DFT results

crystal; theory; electron effective mass [m0]
perovskite KZnF3; LDA; 0.44